Within BEEF-vdW, YbRu2P2 in I4/mmm is found to have a cell volume per atom of 15.8 Å3/atom.
hcp cobalt in P63/mmc (sheared by +3% between the [1-100] and [0001] axes) was studied in LDA, where its net magnetic moment μ equals 1.61 μ_B/atom. In the lab, unstrained Co (P63/mmc) shows a saturation moment per atom of 1.716 μB (extrapolated to 0 K).
KCa2InCl6 in R3 (keeping the KCa2InBr6 lattice) was studied in HSE06, where its calculated band gap equals 5.00 eV.
CeSnO4 in P4/mmm ((001) plane strained biaxially by -3%) was studied in PBEsol, where its cell volume per atom equals 11.7 Å3/atom.
Within LDA, BaF2 (barium fluoride) in P-62m is found to have a calculated direct band gap of 6.311 eV. As measured, BaF2 (fluorite, Fm-3m) has a smallest direct gap of 11.0 eV (single crystal, Γ15-Γ1 interband transition, above exciton peak, reflection spectra).
Within r²SCAN, Ag2AuIn in P4/mmm is found to have a cell volume per atom of 18.4 Å3/atom.
Within PBEsol, MgZn5S2Se4 in Cm is found to have a cell volume per atom of 21.9 Å3/atom.
In2Al2N3As in Cmm2 (keeping the Ga2Al2N3As lattice) was studied in r²SCAN, where its lowest ω_opt(Γ) (< 0 if imaginary) equals 88.73 cm-1.